DFT results

WC gives P substituting for Se in La3Se4 [I-43d] (12.5% P) a density of electronic states g(E) within roughly 0.4 eV on either side of the Fermi level of 0.600 states/eV per atom.
Stillinger-Weber (force field) gives Cd2ZnS2Te [Imm2] a lowest zone-center optical phonon frequency (negative if imaginary) of 84.38 cm^-1.
r²SCAN+D3(BJ) predicts that Hf2Ti2Se7Te [Pm] has a mean atomic volume of 24 Å^3/atom.
optB88-vdW predicts that a substitutional W impurity at the Zr site (WZr) in Zr2Cu2GeSiP2 [P-4m2] (site fraction 1/8) has a density of electronic states g(E) within roughly 0.4 eV on either side of the Fermi level of 0.289 states/eV per atom.
GGA-PBEsol gives HfNiAuAl [P-3m1] an enthalpy of formation of -0.6 eV atom⁻¹.
PBEsol+DMFT gives the (101) surface of Fe6Co2N [I4/mmm] (8.2 Å film) a largest persistent d-electron local moment in the paramagnet of 2.506 μ_B and a largest instantaneous d-shell magnetic moment of 2.752 μ_B.
r²SCAN+rVV10 predicts that the (100) surface of Ca2SnO4 [Pbam] (8.6 Å film) has an electron affinity (EA) of 3.8 eV.
r2SCAN meta-GGA gives W6Mo [C2/m] a minimum nearest-neighbour distance of 2.742 angstrom.
optB88-vdW predicts that a neutral Si vacancy (next to 4 Sn) in Sn5Ge4Si3 [Pm] (24-atom cell) has a calculated HOMO-LUMO energy gap ΔEHL of 0.000 eV.
MS-PBEl gives TaNbCrRu (110) [P4mm] (6.6 Å thick film) an electron work function of 4.4 eV.
GGA-PBEsol gives a neutral vacancy on the S sublattice (VS) (site 3 of 3) in Gd3CoAlS7 [P6_3] (supercell size: 24 atoms) a net magnetic moment of the simulation cell (spin only) of 44 μ_B and a max. atomic spin moment ms of 6.907 μ_B.
HSE06 hybrid DFT gives BaPt2CuGa4 (10-10) [R-3m] (4.9 Å thick film) (remark: doubtful: it includes the strain energy of another functional's geometry) a specific surface energy of 0.9 J/m2.
HSE06 hybrid DFT gives a neutral Ge vacancy in YCoGe [P4/nmm] (24-atom cell) a density of electronic states g(E) within roughly 0.4 eV on either side of the Fermi level of 0.391 states/eV per atom.
HSE06 hybrid DFT predicts that fergusonite LuNbO4 [C2/c] has a calculated largest gap near EF of 5.307 eV and a calculated HOMO-LUMO energy gap ΔEHL of 5.307 eV.
HSE06 hybrid DFT predicts that neutral In on the Ir site (InIr) in Ir2Ni4In2C [P4/mmm] (supercell size: 36 atoms) has a density of electronic states g(E) within roughly 0.4 eV on either side of the Fermi level of 0.282 states/eV per atom.
HISS predicts that the (11-20) surface of YGaGe [P3m1] (8.2 Å film) has a calculated bandgap of 0.0 eV.